Simulation summary

Crystal & System & Method & Remark & Binding energy per atom against isolated adatoms (positive if bound) [eV] & Energy to detach one atom as an isolated adatom [eV] & Energy per atom relative to the bulk metal [eV] & Binding energy per atom against free atoms (positive if bound) [eV] \\
\hline
Mg_3 cluster supported on a WSe$_{2}$ monolayer & lowest-energy geometry found, no chemical reaction with the support & r2SCAN+rVV10 & this method missed its lab check & 0.36 & 0.71 & 1.19 & 0.62 \\